We ran r2SCAN+U on CdMnO2 in R-3m and found that its calculated minimum direct energy gap is 0.09 eV.
We ran DFT (r2SCAN) on Pd2PtB in C2/c and found that its magnetization M is 0.0 μB per atom.
We ran r2SCAN+rVV10 on RbNa2Al4Ti6N13 in P-3m1 and found that its average volume per atom is 11 Å³/atom.
When Ca3PbSe4 in P2/c is calculated with G0W0@r2SCAN (with r2SCAN's spin-orbit coupling added), the calculated smallest direct gap from G0W0 with spin-orbit coupling is 3.45 eV and the calculated offset of the smallest direct gap above the band gap in G0W0 with SOC is 0.11 eV.
We ran r2SCAN+rVV10 on a neutral missing Ag atom in PrAg3Se3 in P-31m (Ag-rich) and found that its ΔE_f is 0.7 eV.
When KTlLa4O4Te3 in I4mm is calculated with DFT (PBEsol), the K_0 is 42 GPa.
We ran DD-r2SCANH with spin-orbit coupling on Cu2Mg7Zn19Te27 in Imm2 and found that its offset of the lowest direct gap above the band gap computed with DD-r²SCANH is 0.00 eV.
We ran r2SCAN+rVV10 on Na3Hf3W8N16 in P-3m1 and found that its formation energy is -0.9 eV per atom.
We ran r2SCAN+rVV10 on a Pt7Te(331) slab in Fm-3m and found that its γ_surf is 1.2 J/m^2.
When a Ta3Ir4Al2Sb3(100) slab in P-43m is calculated with r2SCAN+rVV10, the γ_surf is 2.4 J/m^2.
When MnBeZn4In12Sn6Sb24 in P1 is calculated with r2SCAN+rVV10, the formation energy is -0.1 eV per atom.
When Be3Ge2SiAs6 in Fdd2 is calculated with DFT (r2SCAN), the calculated energy band gap is 1.0 eV.
We ran TASK on KBaScMoO6 in P42/mmc and found that its calculated min. direct gap minus E_g (TASK mGGA) is 0.00 eV.
We ran r2SCAN+rVV10 on Rh4PdCu4Zn7Ge2 in P4/mmm and found that its mass per unit volume is 9.77 g/cm3, its formation energy ΔE_cp relative to the most competing phases is 42 meV/atom, its atomization energy per atom is 3.90 eV per atom and its N(E_F) is 0.28 per eV per atom.
We ran r2SCAN+rVV10 on Cs2PtIn4 in I4/mmm and found that its magnetization M is 0.0 μB per atom.
We ran the study of adsorption in HSE06 (starting from r2SCAN's structures) on a Ta3C2S2(0001) slab in P-3m1 and found that its adsorption energy E_ads of H at the HSE06 level is 0.38 eV.
When InAlP2 in Pmc21 is calculated with DFT (r2SCAN), the average volume per atom is 23 Å³/atom.
When an isolated Ag solute atom in ScWB2 in Cmcm is calculated with DFT (r2SCAN), the solution enthalpy ΔH_sol of silver is 1.65 eV, the enthalpy of dissolution per Ag atom at saturation is 1.86 eV and the V(cell with one Ag solute) − V(pristine cell) is 2.3 Å³.
We ran r2SCAN+rVV10 on Mg2Ti3Se8 in P213 and found that its mass per unit volume is 4.51 g/cm3, its formation energy ΔE_cp relative to the most competing phases is 66 meV/atom and its atomization energy per atom is 4.37 eV per atom.
We ran a learned potential, on slabs that it relaxed and DFT didn't on Cu3ZnScTe4 in P-43m and found that its ⟨γ⟩_Wulff (MLIP-relaxed slabs, not DFT-relaxed) is 0.52 J/m^2, its area fraction of the dominant facet family in the Wulff shape (MLIP-relaxed slabs, no DFT relaxation) is 41 %, its equilibrium morphology flatness from MLFF-optimised slabs without DFT re-optimisation is 1, its equilibrium crystal shape (ECS) elongation from MLFF-relaxed slabs without DFT relaxation is 1 and its sphericity of the equilibrium crystal shape from slabs relaxed with a machine-learning potential rather than DFT is 0.97.
We ran DFT (r2SCAN) on MgHfAs2 in Fd-3m and found that its formation energy is -0.9 eV per atom.
We ran HSE06 (on a learned potential's structures, which DFT didn't relax again where its forces were small, with any size correction from that potential's own relaxations, and in HSE06's lattice) on GeSiO4 in C2/c (ion: H, by: interstitial, directions: 3) and found that its energy barrier for interstitial hydrogen migration in three dimensions with the HSE06 hybrid functional is 0.74 eV.
When BaHf6N9 in P2/m is calculated with DFT (r2SCAN) (remark: the magnetic order is undecided), the largest atomic magnetic moment is 0.16 Bohr magnetons, the magnetization is 0.03 T, the absolute spin polarisation at the Fermi level is 31 % and the energy advantage of parallel spin alignment over the best alternative arrangement is 0.0 meV per magnetic atom.
When ThAl4C4 in P-3m1 is calculated with DFT (r2SCAN), the K_0 is 154 GPa.
We ran r2SCAN+rVV10 on a neutral missing Mg atom in CuMg2N2 in I4/mmm and found that its M_tot(with vacancy) − M_tot(pristine) is 0.41 Bohr magnetons.
When Ba8ZrTi7O24 in I4mm is calculated with r2SCAN (on a learned potential's structures, which DFT didn't relax again where its forces were small, with any size correction from that potential's own relaxations), the E_m (Cu_i, lowest-barrier path) is 0.68 eV.
We ran DFT (r2SCAN) on InNb6Te3Se5 in P-6 and found that its average volume per atom is 22 Å³/atom.
We ran r2SCAN+rVV10 on KZr6AlSi9Te2 in P-4m2 and found that its mass per unit volume is 5.09 g/cm3, its formation energy ΔE_cp relative to the most competing phases is 49 meV/atom, its atomization energy per atom is 5.47 eV per atom and its N(E_F) is 0.21 per eV per atom.
We ran the study of adsorption in HSE06+D4 (starting from r2SCAN's structures) on the (211) surface of W3Al in Pm-3n and found that its adsorption energy of hydrogen from HSE06 with the D4 dispersion correction is -1.18 eV.
We ran DFT (r2SCAN) on the (201) surface of Ca2RuO4 in Pbam and found that its γ_surf is 1.0 J/m^2.
We ran r2SCAN+rVV10 on LiTl5Ag4S10 in I-4 and found that its magnetization M is 0.0 μB per atom.
When LiBaGaAl2N4 in P42/m is calculated with r2SCAN+rVV10, the average volume per atom is 12 Å³/atom.